DFT results

We ran r2SCAN+U+rVV10 on NaTl₂TiCl₆ (space group No. 2) and found that its Neel temperature is 1.0 K, its magnetic ordering temperature in the mean-field approximation is 1.3 K, its Weiss temperature is -1.5 K, its spin wave (SW) bandwidth WSW is 0.73 meV, its spin-wave velocity vsw (maximum) is 0.58 km/s and its velocity of the slowest spin waves is 0.34 km/s.
We ran r²SCAN on CaIr₂AlSi (space group No. 129) and found that its elastic constant C11 is 240 GPa, its elastic constant C12 is 102 GPa, its elastic constant C13 is 120 GPa, its elastic constant C33 is 229 GPa, its elastic constant C44 is 55.3 GPa and its elastic constant C66 is 89.1 GPa.
We ran r2SCAN+rVV10 on InSn₂Sb (space group No. 122) and found that its n(Sn 5p) per atom summed over filled states is 2.5, its DOS-weighted average of E − EF over occupied Sn 5p states is -3.00 eV, its n(Sb 5s) per atom summed over filled states is 1.6, its DOS-weighted average of E − EF over occupied Sb 5s states is -10.05 eV, its n(Sb 5p) per atom summed over filled states is 3.3 and its DOS-weighted average of E − EF over occupied Sb 5p states is -3.38 eV.
We ran r²SCAN on Sr₄Zr₃TiO₁₂ (space group No. 2) and found that its CBM effective mass is 0.89 m_e.
When TiTaSi₂As₂ (space group No. 99) is calculated with r²SCAN, the resistivity–mean free path product along the worst axis is 58.3 ×10⁻¹⁶ Ω m².
When Ca3ReO6 (space group P21/c) is calculated with r²SCAN, the mean Bader effective charge QB of Ca is 1.59 e, the mean Bader effective charge QB of Re is 2.86 e and the mean Bader effective charge QB of O is -1.27 e.
When SrNiOsO6 (space group P312) is calculated with r2SCAN+U, the CBM effective mass is 0.80 m_e.
When MgPt₅Ga (space group No. 123) is calculated with r²SCAN, the ε1 at 633 nm is -6.1 and the imaginary part of the dielectric function at 633 nm is 21.